- tritin tetraoxide (Sn₃O₄) (space group No. 55), (100) slab, 18.2 Å thick film: DFT-PBEsol ionization potential 5.26 eV